Calculated properties

compound & system & theory & remark & net Co atom uptake per ALD cycle at 200 °C [atoms/nm²] & net Si atom uptake per ALD cycle at 200 °C [atoms/nm²] \\
\hline
CoSi$_2$ film grown by thermal ALD from sequential Co$_2$(CO)$_8$ and SiH$_4$ exposures, in that order, on Si-terminated CoSi$_2$(111) & doses: 10 Pa for 2 s then 100 Pa for 10 s, with 5 s purges & a mean-field microkinetic model on rev-vdW-DF2 (worse than guessing on published processes) & this model missed its lab check; growth from the precursor alone may be false; the model has no sink for the precursor's carbon, so any that stays limits growth; no growth of CoSi2; that may be false, as this functional puts deposition too far uphill & 0.0079 & 0.016 \\